First-principles data

bixbyite In2O3 (Ia-3), Rh on In's site, charge +1, spin 1/2, on the In site with 6 O at a mean 2.18 Å, about Ci symmetry, nucleus: In with 6 O at 2.13 to 2.27 Å, 3.34 Å from the atom with the most spin, mean of 2 alike | PBEsol on HSE06 geometries | ¹¹⁵In nuclear quadrupole coupling constant: 151 MHz | spin density integrated over the atom's Voronoi cell: -0.001 electrons